Calculated properties

With DFT (r2SCAN), we obtain for scheelite-type AsO4Y (evaluated at temperature T = 300 K) a cutoff frequency for 50% of the phonon heat transport in 100 nm grains of 118 cm⁻¹ and a cutoff frequency for 90% of the phonon heat transport in 100 nm grains of 258 cm⁻¹. With r2SCAN with spin–orbit coupling, we obtain for tetragonal CdSb2Sn in I-42d, No. 122 (remark: The undoped crystal's own electrons and holes change the coefficient by 10 μV/K or more up to 10¹⁹ per cm³ at 300 K, up to 10¹⁹ at 600 K and up to 10²⁰ at 900 K, and the second set's often at heavier doping and lower temperature too. Those values, of which some even have their sign reversed, hang on the gap, and on giving electrons and holes the same relaxation time. r2SCAN usually makes a gap too narrow) a Seebeck coefficient α at 300 K without doping of -69 μV K⁻¹, a Seebeck coefficient α at 600 K without doping of -87 μV K⁻¹ and a Seebeck coefficient α at 900 K without doping of -113 μV K⁻¹. Calculations on monoclinic BaMg3O14P4 in P21/c, No. 14 with DFT (r2SCAN) yield a mean vibrational wavenumber of the Ba sublattice of 102 cm⁻¹, a mean vibrational wavenumber of the Mg sublattice of 303 cm⁻¹, a mean vibrational wavenumber of the P sublattice of 649 cm⁻¹ and a mean vibrational wavenumber of the O sublattice of 529 cm⁻¹. Calculations on hexagonal Ge3Ti5 in P63/mcm, No. 193 with DFT (r2SCAN) yield a highest lattice vibrational frequency of 378 cm⁻¹, a mean vibrational frequency of 217 cm⁻¹, a Debye temperature θ_D from the average phonon frequency of 416 K, a maximum phonon gap width Δω_max of 0 cm⁻¹, a zero-point energy correction of 40.3 meV atom⁻¹ and a constant-volume specific heat capacity at 298 K of 0.396 J/(g K).